compound	symmetry	system	method	remark	result
heavily Ge-doped GaN (P6₃mc) at a doping level of 6.1×10²⁰ cm⁻³ (1.39% of Ga replaced)	-	regularly spaced neutral dopants, constrained to the pristine r2SCAN cell, no SO coupling	r2SCAN	not checked against measurements	E_F − E_C (undoped host with the same number of electrons in jellium) 0.970 eV
gaseous Ir(CO)2	-	name: dicarbonyliridium	r2SCAN-D4//ωB97X-D3(BJ)	not checked against measurements; a ground state's spin is unsure; the ion may have a lower form	adiabatic ionization potential 8.51 eV
oxygen vacancy in a stack of a-HfO₂ between two TiN(001) electrodes	-	3-fold Hf-coordinated site in a-HfO₂, 6.2 Å from the electrode's outermost plane at interface 1, 8.6×10¹³ cm⁻²	HSE06	one site in one model; includes a wider rearrangement of the stack; a lone defect's would differ; not checked against measurements	defect formation energy at the electrode Fermi level, referenced to O₂ molecules 5.28 eV; O scavenging energy, site to electrode interstitial (negative if favorable) 6.94 eV; scavenging energy for moving this site's O into an existing N vacancy in the electrode (negative = favourable) 1.25 eV; O transfer energy from this site to the nearer interface (negative = favourable) 1.29 eV
amorphous mixed oxide of indium, gallium and zinc in the atomic proportions 3:2:1	-	In atom (bonded to 5 O; 3.72 Å from the defect) at an O vacancy holding two H (charge 0; as two H on metals; the missing O was bonded to 2 In, 1 Ga and 1 Zn; nearest metals Zn at 1.9 Å, Ga at 2.1 Å, In at 2.5 Å, In at 3.1 Å and In at 3.6 Å)	r2SCAN	not checked against measurements; a learned potential made the glass; with the core hole its sign may differ	initial-state In 1s core-level shift (CLS) from the mean In binding energy in the defect-free film 0.20 eV; initial-state chemical shift of the In 1s XPS binding energy from the same atom's defect-free value 0.03 eV
F-terminated β-Ga₂O₃(010) (11.6 F/nm²)	-	reaction Ga* + 3 F* + 2 H(Me2amd)(g) → Ga vacancy + GaF(Me2amd)2(g) + 2 HF(g) (Me2amd = N,N'-dimethylacetamidinate) at a top Ga atom (originally bonded to 3 F and 2 O), 1.37 nm² surface cell	HSE06-D3(BJ)//r2SCAN+rVV10	r2SCAN+rVV10 missed its lab check on which materials etch; the surface is metastable, as it has a lower form	net reaction energy per atom removed 3.81 eV
SnCl₂ in the solid state	-	chain structure, space group Pnma, 4 formula units per primitive cell	rev-vdW-DF2	this method missed its lab check on differences between like compounds; melting and decomposition are ignored; the crystal's vibrations may need more k-points; this functional's sublimation energies depend on the pseudopotentials	base-10 logarithm of the vapor pressure in Pa at 25 °C -9.1; base-10 logarithm of the vapor pressure in Pa at 250 °C 0.8; base-10 logarithm of the vapor pressure in Pa at 300 °C 1.9; base-10 logarithm of the vapor pressure in Pa at 350 °C 2.9; sublimation temperature at 1 Torr vapor pressure 583 K
SiF₂ on a β-Si₃N₄(0001) substrate with NH₂ and NH areal densities of 6.0 and 6.0 nm⁻², respectively	-	adsorbed without dissociation, 0.67/nm²	HSE06-D3//r2SCAN+rVV10	not checked against measurements; at best metastable, as a reacted form is lower in r2SCAN+rVV10	adsorption energy (negative if bound) -1.36 eV
PhSH adsorbed on amorphous SiO2 with 4.1 F per nm²	-	adsorbed without dissociation, 0.69/nm²	r2SCAN+rVV10	one small patch, and a learned potential made the glass; the surface is metastable, as it has a lower form	distortion energy of the surface on adsorption 0.03 eV; deformation energy of the adsorbate 0.00 eV; interaction energy between the deformed adsorbate and the deformed surface -0.72 eV; nonlocal correlation contribution to the adsorption energy (dispersion) -0.49 eV
rock-salt BeO	-	stress-free, space group Fm-3m, pseudocubic axes a ≤ b ≤ c	PBEsol	the rock-salt cell is probably only metastable	a-axis lattice constant 3.624 Å; b-axis length 3.624 Å; unit-cell edge length c 3.624 Å; formula-unit volume 11.89 Å³
the gas-phase ion-pair formation e⁻ + InMe2I → InMe2⁺ + I⁻ + e⁻	-	-	r2SCAN-D4//ωB97X-D3(BJ)	not checked against measurements	thermodynamic threshold (T = 0 K) 6.04 eV
the gas-phase reaction CuCl(vtms) → CuCl + SiMe3(vinyl)	-	vtms: vinyltrimethylsilane	ωB97M(2)//PBE0-D3(BJ)	this method missed its lab check	enthalpy of bond dissociation at 298 K 200.5 kJ mol⁻¹
BaGa2H2	P-3m1	r2SCAN structure	PBEsol	-	mean Fermi velocity v_F 5.59 ×10⁵ m/s
amorphous In2O3	-	reaction In-O + HF → In-F + H-O of one molecule with one In-O bond, at one 2.24 Å bond picked for a low transition state, with the attacked In bonded to 5 O, and the leaving O to 4 In at angles of 97°, 101° and 135° to the bond	r2SCAN+rVV10	this method missed its lab check on reaction energies; a learned potential made the glass; other bonds change too; the search is unsure in glasses with a metal; the molecule falls apart with no barrier	product-state energy with the free molecule plus empty glass as the zero of energy (negative = more stable) -0.79 eV
Co_3/TiN(111)-Ti (clean surface, Ti-terminated)	-	best structure from the search, no reaction with the substrate	PBEsol	the same calculation in r2SCAN+rVV10 missed its lab check; includes a change of the slab's own moment; the program warned about an electronic state; the slab's magnetism may be an artefact; its magnetic state differs between methods	energy gain per atom on clustering of isolated adatoms (positive if clustering is favourable) 0.14 eV; detachment energy of one atom to an isolated adatom 0.30 eV
amorphous InGaZnO4 (cooled at 270 K/ps)	-	O atom (bonded to 2 Ga and 1 Zn; 2.80 Å from the defect) at an O vacancy holding one H (charge -1; as H on metal; the missing O was bonded to 2 In and 2 Zn; nearest metals Zn at 1.7 Å, Zn at 1.9 Å, In at 2.7 Å, In at 2.7 Å and Ga at 3.2 Å)	HSE06 on r2SCAN geometries	such values missed their lab check; a learned potential made the glass; metals trap two of the electrons, and in HSE06 such forms are almost never as stable as charge +1; includes a lasting rearrangement of the glass	nuclear quadrupole coupling constant C_Q of ¹⁷O 4.85 MHz
H2O adsorbed on bare WC(0001), ending in W	-	coverage 1.14 per nm², intact	RPBE	the same calculation in r2SCAN+rVV10 missed its lab check	adsorption energy (negative if bound) -0.36 eV